Calculated properties

U₂OsIr₅ (#123)
functional: DFT-r2SCAN
formation energy: -0.61 eV atom⁻¹

Ho₂SeS₂ (#5)
functional: r2SCAN+rVV10
formation energy: -2.31 eV atom⁻¹

Y₂GeI₂ (#166)
functional: DFT-PBE
formation energy: -1.26 eV atom⁻¹

MnInO₃ (indium manganite) (#194)
functional: r2SCAN+U
formation energy: -1.97 eV atom⁻¹